Computed values

compound; space group; method; largest absolute integrated magnetization in any Fe atomic sphere [Bohr magnetons]
FeV(PO4)2F2; P-1; HSE06 hybrid DFT; 4.10